First-principles data

Within r2SCAN+rVV10, the band of the umbrella of SiH3 bonded to C (mixed with the bend of SiH bonded to three C; one mode per cell) at the reacting site after the step SiH4(g) → SiH3* + H* (at two bonded surface atoms (bare Si and bare C)) on otherwise H-passivated (11-20) surface of 4H-SiC (computational cell 1.1 nm² in area) (remark: not checked against measurements; the product may have lower forms) is found to have an infrared band strength per cell for out-of-plane polarisation of 41 km/mol. The band of the scissor of NH2 bonded to Si (one mode per cell) at the reacting site before the step N-MoCl4* + NH3 → N-MoCl3(NH2)* + HCl (earlier: MoCl5 binds at N-H and loses Cl as HCl; one surface proton had also moved) on β-phase Si3N4 (0001) surface with areal densities of 6.0 NH2/nm² and 6.0 NH/nm² (computational cell 1.5 nm² in area) was studied in r2SCAN+rVV10 (remark: not checked against measurements), where its infrared band strength per cell for out-of-plane polarisation equals 22 km/mol. Within r2SCAN+rVV10, the band of the N-C stretch of CH2 bonded to C and N (mixed with the N-C stretch of CH3 bonded to N; skeletal bend at Hf bonded to three N and O; 3 modes per cell) at the reacting site after the step Hf(NEtMe)4 → Hf(NEtMe)3* + NEtMe* on bare α-quartz SiO2(0001), closed by siloxane bridges (computational cell 1.4 nm² in area) (remark: not checked against measurements; the product may have lower forms) is found to have an infrared band strength per cell for out-of-plane polarisation of 22 km/mol. Within PBEsol, the band of the antisymmetric deformation of SiH3 bonded to Ge (2 modes per cell) at the reacting site after the step SiH3CH3(g) → SiH3* + CH3* (at neighbouring atoms of two dimers in one row (bare Ge and bare Ge)) on otherwise H-covered Si(001)-2×1 (2.4 nm² cell) (remark: not checked against measurements; the product may have lower forms) is found to have an infrared band strength per cell for out-of-plane polarisation of 1.9 km/mol.